When Fe3Al (Fm-3m) is measured, the ordered moment is 2.14 μB (ordered bcc, for Fe, Fe site with eight Fe neighbours). According to AM05, D03 triiron aluminide has a DOS near EF (about ±0.4 eV) of 1.039 states/eV per atom, a spin polarisation of the electronic states near the Fermi level of -20.17 % and a maximum site-projected spin moment of 2.328 μ_B.
According to rev-vdW-DF2, monoclinic GeSeS in P2₁/c, #14 ((2,2) superlattice) has an electron effective mass m* of 0.55 m_e.
At the SevenNet-l3i5 (machine-learned potential) level, tetragonal FeCo₂Ir₂ZnGa₂ in P4mm, #99 ((1,1) superlattice) shows a maximum zone-centre phonon frequency ω_max of the modelled cell of 267.0 cm-1.
At the DFT-HSE06 level, tetragonal CsRbAg₂Cd₂Se₄ in P4̄m2, #115 ((2,2) superlattice) shows a volume of 29.0 Å³/atom.
According to DFT-HSE06, orthorhombic Sr₂Pd₂Ga in Fdd2, #43 has a DOS near EF (about ±0.4 eV) of 0.415 states/eV per atom.
According to DFT-HSE06, MgYCuAsP in P3m1 (2 + 2 superlattice) has a theoretical E_gap of 0.67 eV.
At the PET-OMAD-S (machine-learned potential) level, Ti4ZnGaN2 in P-3m1 (2 + 2 superlattice) shows a volume of 12.7 Å³/atom.
At the DFT-r2SCAN level, monoclinic PdAuIn₃ in P2/m, #10 ((1,1) superlattice) shows an average distance between Pd and its 11 nearest neighbours of 2.943 Å and an average distance between Au and its 11 nearest neighbours of 3.001 Å.
At the OFR2 level, monoclinic Cu₅Au₅Sn₂ in P2₁, #4 ((2,2) superlattice) shows a DOS near EF (about ±0.4 eV) of 0.286 states/eV per atom.
At the OFR2 level, Ti2SnC MAX phase in P63/mmc shows a DOS near EF (about ±0.4 eV) of 0.497 states/eV per atom.
At the HISS level, tetragonal CaNi₂GeSi in P4/nmm, #129 shows a volume of 15.3 Å³/atom.
According to DFT (LDA), orthorhombic CrHfCN in Pmma, #51 ((2,2) superlattice) has a magnetic moment per atom of 0.41 μ_B/atom.